compound & space group & system & theory & remark & result \\
\hline
Cd2Hg3Te5 & Cm & neutral Cd-on-Hg antisite (site 2 of 2), 30-atom cell & HSE06 hybrid DFT & - & calculated widest gap near the Fermi level 0.612 eV; calculated gap between filled and empty levels 0.612 eV \\
rhombohedral ordered Sn$_{0.5}$Ge$_{1.5}$SiN$_{4}$ & R$\bar{3}$m & antimony atom occupying a silicon lattice site, 1 in 4 & HSE06 hybrid DFT & - & calculated widest gap near the Fermi level 1.474 eV; calculated gap between filled and empty levels 0.000 eV \\
monoclinic Y$_{2}$Sc$_{4}$O$_{9}$ & Cm & - & HSE12s & - & calculated widest gap near the Fermi level 5.653 eV; calculated gap between filled and empty levels 5.653 eV \\
Na2HOBr & P21/m & neutral H vacancy, 30-atom cell & GW (G0W0@HSE06) & doubtful & calculated widest gap near the Fermi level 5.568 eV \\
In2Ga3Al3P8 & Pm & Cd substituting for In (site 1 of 2), 1 in 4 & HSE06 hybrid DFT & - & calculated widest gap near the Fermi level 1.811 eV; calculated gap between filled and empty levels 0.000 eV \\
pyrochlore mercury pyroantimonate & - & neutral missing oxygen atom (4-fold site), 44-atom cell & HSE06 hybrid DFT & - & calculated widest gap near the Fermi level 1.878 eV; calculated gap between filled and empty levels 1.878 eV \\
KTlI2 & R-3m & Cd substituting for Tl, 1 in 7 & HSE06 hybrid DFT & - & calculated widest gap near the Fermi level 1.647 eV; calculated gap between filled and empty levels 0.995 eV; net spin moment of the cell 1 μB \\
Zr5S2Se8 & C2/m & - & PBEsol0 & - & calculated widest gap near the Fermi level 1.673 eV; calculated gap between filled and empty levels 1.673 eV \\